First-principles data

r2SCAN meta-GGA predicts that cubic calcium bismuth oxide (Ca2Bi2O7) (Fd-3m) has a net magnetic moment of 0.00 μB/atom.
r²SCAN+rVV10 predicts that orthorhombic DySBr (Pmmn) has a formation energy of -2.31 eV/atom.